DFT results

Compound & Space group & Method & Remark & Speed of sound (longitudinal, polycrystalline) [km/s] & vt (polycrystal) [km/s] & ΘD (elastic) [K] \\
\hline
SiC3O8 & No. 5 & GGA-PBEsol & - & 8.245 & 5.412 & 859.2 \\
AlIn2Ga2As5 & Cm & GGA-PBEsol & - & 4.609 & 2.589 & 294.3 \\
CsRb7Te4 & No. 6 & GGA-PBEsol & - & 2.160 & 1.063 & 99.55 \\
NiCuAl2 & No. 225 & PET-OMat-S (machine-learned potential) & - & 6.070 & 3.103 & 445.7 \\
VRh & No. 221 & HSE & doubtful: the cell is unstable against strain in DFT & 5.753 & 3.062 & 421.6 \\
Ba3CaAg4Sn4 & No. 5 & GGA-PBEsol & - & 3.367 & 1.864 & 204.9 \\
Hf2SnGeO8 & No. 21 & GGA-PBEsol & - & 5.878 & 2.677 & 381.3 \\
FeRhSi2 & No. 123 & GGA-PBEsol & - & 6.214 & 2.406 & 358.2 \\
IrPTe & P213 & PET-OMAD-S (machine-learned potential) & - & 5.229 & 3.028 & 379.6 \\
Pd3CuAg2 & No. 164 & HSE & - & 3.990 & 1.712 & 231.1 \\
CoRh2Ir & No. 119 & GGA-PBEsol & - & 5.870 & 3.359 & 473.2 \\
Y6InBiCO & No. 216 & GGA-PBEsol & - & 4.812 & 2.800 & 329.9 \\